DFT results

Crystal  Symmetry  Case  Theory  Remark  Result
ferroelectric Pca2_1 Hf0.5Zr0.5O2(001) film sandwiched between Ti-terminated TiN(111) electrodes under short-circuit conditions  -  8 cation planes thick, ordered alloy, rock-salt TiN strained to fit the film, abrupt single-domain model, polarization counted from cubic fluorite, with Ta in place of all the outermost cations and 1/2 O added for each outermost cation at its top interface, polarized toward the top interface  PBEsol with a finer k-mesh on r²SCAN+rVV10 geometries  the same calculation in HSE06 missed its lab check  electron barrier (interface that the polarization points away from) 0.75 eV; electron barrier (interface that the polarization points toward) 0.98 eV; hole barrier (interface that the polarization points away from) 3.29 eV; hole barrier (interface that the polarization points toward) 3.06 eV
polar orthorhombic (Pca21) Hf0.5Zr0.5O2 with Ba on 3.12% of the cation sites and compensating vacancies on 1.56% of the O sites  -  (111) layer under equibiaxial strain of +2%, one Zr16Hf15BaO63 special quasi-random cell, domain-wall-free switching with interchange of spacer and polar sublayers  r2SCAN  not checked against measurements  energy of the reversed state relative to the start, with the dopants left in place 15.4 meV per formula unit; spontaneous polarization (half the charge switched along c) 42.1 μC/cm²
the reaction SiH2Cl2* → SiHCl2* + H* on Co/Si-terminated CoSi(100) precovered with 8.5 Cl per nm²  -  1.17 nm² cell  harmonic transition-state theory on RPBE//rev-vdW-DF2  the surface itself rearranges; it may split as it lands; getting through the layer probably has a higher barrier; the reactant is unbound in this method, so this means little  log10 of the forward rate constant in s⁻¹ (200 °C) -9.0; log10 of the forward rate constant in s⁻¹ (300 °C) -5.4; log10 of the forward rate constant in s⁻¹ (400 °C) -2.9
InAlP2 (P-4m2) with Cd on 6.25% of the In sites (6.8×10²⁰ cm⁻³)  -  ordered alloy, periodic array of neutral dopants, at the undoped r2SCAN lattice, no spin-orbit coupling  LAK on r²SCAN geometries  not checked against measurements  Fermi level below the valence band edge (undoped host with as many holes in rigid bands) 0.201 eV; density of states at the Fermi level (undoped host with as many holes in rigid bands) 7e+21 per eV per cm³
Si3 Ti5  P63/mcm  Mn5Si3-type phase, stretched in the [10-10] direction under uniaxial stress conditions  r2SCAN  -  volume change (at 15% tensile strain) 8.5 %; volume change (at 17.5% tensile strain) 9.8 %
shorted metal/ferroelectric/metal capacitor with a tetragonal BaTiO3 (001) film (space group P4mm) between a SrO-ended SrRuO3(001) bottom contact and an Al(001) top contact  -  17-cation-plane film with TiO2 terminations, cubic-perovskite SrRuO3 and fcc Al matched to the film in-plane lattice, sharp interfaces, single domain, P pointing toward the bottom interface after spontaneously switching from the opposite state  r²SCAN+rVV10  not checked against measurements; an electrode reconstructed  out-of-plane strain in the film's middle (relative to the bulk at the same in-plane lattice) 0.2 %
reaction SiH3N(CH3)2* → N(CH3)2* + SiH3* on Si-terminated tetragonal MoSi2(112) precovered with 19.4 Mo per nm²  -  surface cell area 1.24 nm²  rev-vdW-DF2  this method missed its lab check on clean surfaces' barriers; the barrier may be too high, as the path starts above the reactants' lowest state; the surface itself rearranges; the layer rearranges into a higher form than its reference, and a lower one may exist; it binds differently on the clean surface  energy of the transition state less that on the clean surface, both relative to the gas -1.61 eV
In-O scission by HO2⁻(aq) (no O-O scission in the anion, In2O3 modeled as the cluster In(OH)2(H2O)-OIn(OH)2(H2O))  -  plus 3 explicit H2O, etchant conc. 1 M, route beginning with attachment of the incoming group to the metal  PBE0-D3(BJ)/SMD//B3LYP-D4  this method missed its lab check; the metal has fewer neighbors than in many solids, so may react far more easily than its film; the metal may hold too few waters; ωB97M-V's barriers on metals are below measured ones; forms with a further bridge, which can be much lower, were left out  Gibbs energy barrier at 25 °C (largest rise from the reactants or any minimum reached first) 33.2 kJ/mol; log10 of the Eyring rate per bond in s⁻¹ (25 °C, 1 mol/L of etchant) 7.0
polar orthorhombic (Pca21) HfO2 with Mg on 6.25% of the cation sites and W on 6.25% of the cation sites  -  stress-free, one quasi-random Hf28Mg2W2O64 cell, single domain, axis 1 the long one and 3 along the polarization as counted from fluorite  LDA  not checked against measurements  piezoelectric constant d33 -2.5 pm/V; piezoelectric constant d31 -2.7 pm/V; piezoelectric constant d32 -1.5 pm/V; piezoelectric constant d15 -2.4 pm/V; piezoelectric constant d24 7.9 pm/V; piezoelectric constant d33,f of a clamped film (along c) -3.88 pm/V
amorphous InGaZnO4  -  In atom (bonded to 5 O; 2.91 Å from the defect) at an O vacancy holding one H (charge -1; as H on metal; the missing O was bonded to 3 In; nearest metals In at 1.7 Å, In at 1.8 Å, In at 2.2 Å, Zn at 3.1 Å and In at 3.2 Å)  HSE06 on r²SCAN geometries  such values missed their lab check, which had only other elements; a learned potential made the glass; it may ionize in a larger cell; metals trap two of the electrons, and in HSE06 such forms are almost never as stable as charge +1  quadrupole coupling C_Q of ¹¹⁵In -239 MHz
a-In-Zn-O (cation ratio In:Zn = 1:2)  -  O atom (bonded to 3 In and 1 Zn; 3.19 Å from the defect) at an O vacancy holding one H (charge +1; as H on metal; the missing O was bonded to 2 In and 2 Zn; nearest metals Zn at 2.0 Å, In at 2.1 Å, Zn at 2.1 Å, In at 2.5 Å and Zn at 2.9 Å)  HSE06 on r²SCAN geometries  such values missed their lab check; a learned potential made the glass  quadrupole coupling C_Q of ¹⁷O -3.62 MHz
aqueous cleavage of the Si-As bond of SiH2(OH)-AsH2 (a cluster model of arsenic-doped silicon) by water (helped by NH3)  -  3 additional explicit H₂O, etchant at 1 mol L⁻¹, alternative pathway (associative) rather than the lowest found  ωB97M-V/SMD//B3LYP-D4  this method missed its lab check  Gibbs energy barrier at 25 °C (largest rise from the reactants or any minimum reached first) 53.8 kJ/mol
bond scission of adsorbed Mo(C6H6)2 that gives Mo(C6H6)* and C6H6* on the Si-terminated (110) surface of Mo5Si3  -  -  harmonic transition-state theory on RPBE//rev-vdW-DF2  the path may rise further; only an estimate, as no saddle converged  log10 of the forward rate constant in s⁻¹ (200 °C) -15.5; log10 of the forward rate constant in s⁻¹ (300 °C) -10.4; log10 of the forward rate constant in s⁻¹ (400 °C) -6.9; log10 of the backward rate constant in s⁻¹ (300 °C, per site at unit coverages) -19.5; log10 of the reaction probability per collision from the gas (300 °C) -26.0
GaP (110) surface, otherwise clean  -  reaction C2H5* → H* + C2H4(g) (β-hydride elimination; the group's β H atom goes to a surface P atom that is bonded to its site) at two bonded surface atoms (Ga-C2H5 and bare P), 1.25 nm² surface cell  transition-state theory on HSE06-D3(BJ)//r²SCAN+rVV10  not checked against measurements  log10 of the rate constant of crossing the barrier in s⁻¹ (400 °C) 4.9; log10 of the rate constant of crossing the barrier in s⁻¹ (550 °C) 6.3; log10 of the rate constant of crossing the barrier in s⁻¹ (700 °C) 7.3
cubic InP  F-43m  hydrogen–tin defect pair (H(i)–Sn(In)), most stable configuration of each charge state  r2SCAN  -  lowest principal value of the elastic dipole (positive if it expands the crystal) (charge 0) 2.0 eV; middle principal value of the elastic dipole (positive if it expands the crystal) (charge 0) 2.0 eV; highest principal value of the elastic dipole (positive if it expands the crystal) (charge 0) 8.0 eV
GaN(0001) with F:Ga(top) = 3:4 after 7.6 HF per nm² have adsorbed  -  reaction HF(g) → HF(surface, split or whole), 1.05 nm² surface cell  HSE06//r²SCAN+rVV10  not checked against measurements; a rebuilt layer, which a real surface needn't reach; the polar slab has an unscreened field  mean reaction energy (from zero up to this coverage) -1.16 eV; mean reaction energy (from 5.7 per nm² up to this coverage) -1.14 eV
amorphous In-Ga-Zn oxide (In:Ga:Zn = 1:3:6)  -  O atom (neighbours Ga at 1.89 Å (which has 3 O), Zn at 1.96 Å (4 O), Zn at 2.10 Å (4 O), In at 2.20 Å (5 O); H at 2.17 Å; 1.71 Å from the defect) at an O vacancy holding one H (charge 0; as H on metal; the missing O was bonded to 1 In, 2 Ga and 1 Zn; nearest metals Zn at 1.7 Å, Ga at 1.9 Å, Ga at 2.3 Å, In at 2.7 Å and Ga at 3.2 Å)  LAK on r²SCAN geometries  not checked against measurements; a learned potential made the glass; it may ionize in a larger cell; this form is never the stable one in HSE06  isotropic ¹⁷O hyperfine coupling -80.0 MHz; principal ¹⁷O hyperfine value (smallest in size) -68.0 MHz; principal ¹⁷O hyperfine value (middle in size) -68.0 MHz; principal ¹⁷O hyperfine value (largest in size) -105 MHz
cleavage of the Zr–O bond of the zirconium silicate cluster model Zr(OSiH3)2(OH)-OSiH3 by HF2⁻ in water  -  plus 3 explicit H2O, etchant conc. 1 M, route beginning with attachment of the incoming group to the metal  LC-ωPBE-D3(BJ)/SMD//B3LYP-D4  this method missed its lab check; includes the metal's uptake of water; the metal may hold too few waters; forms with a further bridge, which can be much lower, were left out  Gibbs energy of the third intermediate relative to the separated reactants (with the bond whole and a new group other than water on the metal, 25 °C) -69.6 kJ/mol; Gibbs energy of the fourth transition state relative to the separated reactants (Zr-O breaks, 25 °C) -36.4 kJ/mol; Gibbs energy of the product complex relative to the separated reactants (25 °C) -67.1 kJ/mol
aqueous-phase Si–C scission by HF in the Si(OH)3-CH2SiH3 cluster model of SiC or SiCO  -  dissociative mechanism, 6 additional explicit waters, etchant concentration 1 mol/L  ωB97M-V/SMD//B3LYP-D4  this method missed its lab check  Gibbs energy of the reactant complex relative to the separated reactants (25 °C) 17.8 kJ/mol; Gibbs energy of the first transition state relative to the separated reactants (H transfer, 25 °C) 152.9 kJ/mol; Gibbs energy of the first intermediate relative to the separated reactants (with the bond whole, 25 °C) 143.0 kJ/mol; Gibbs energy of the second transition state relative to the separated reactants (Si-C breaks and 2 H transfers, 25 °C) 159.6 kJ/mol; Gibbs energy of the second intermediate relative to the separated reactants (with the bond broken and nothing in its place, 25 °C) 130.3 kJ/mol; Gibbs energy of the product complex relative to the separated reactants (25 °C) -82.1 kJ/mol
reaction Ir(hfac)(CO)2* → Ir(CO)2* + hfac* on Ir(211) precovered with 2.2 Si per nm²  -  1.82 nm² cell, hfac: hexafluoroacetylacetonate  r²SCAN+rVV10//rev-vdW-DF2  the same calculation in rev-vdW-DF2 missed its lab check on clean surfaces' barriers; the barrier may be too high, as the path starts above the reactants' lowest state; the saddle has no imaginary mode on a rigid slab  activation barrier from the adsorbed reactant 0.72 eV; energy of the transition state relative to the gas-phase reactant -3.45 eV
near-interface O interstitial at Al2O3 on GaN(0001)  -  0.0 Å into the GaN from interface 2, the N face, (000-1), of GaN against Al2O3, bonded to 3 Ga at charge +2, bonded to 3 Al at charge -2  HISS  one site in one model; its depth differs with its charge; the same calculation in HSE06 missed its lab check  transition level above valence band of GaN (0/-2) 2.09 eV
amorphous In-Ga-Zn-O (In:Ga:Zn = 1:4:1)  -  In atom (bonded to 7 O at 2.07 to 2.50 Å), pristine structure from quench run 5  r2SCAN  such values missed their lab check, which had only other elements; a learned potential made the glass  quadrupole coupling C_Q of ¹¹⁵In 184 MHz; field-gradient asymmetry η 0.80
clean GaP(110)  -  reaction Zn (adatom) + Ga (top layer) → Zn (top layer) + Ga (adatom) (an adatom's exchange into the top layer), 1.25 nm² cell  r²SCAN+rVV10  not checked against measurements  reverse barrier 1.42 eV
tetragonal SrTiO3  I4/mcm  Cd on Ti's site, net spin 1 μB at charge +1 and 0 μB at charge 0, in a metastable form at charge 0  HISS  depends on the cell's size; may include a distortion of the host itself; from an extrapolated curve; such values missed their lab check  relaxation energy (charge +1, from the geometry of charge 0) 1.42 eV; Huang Rhys factor (charge +1, from the geometry of charge 0) 40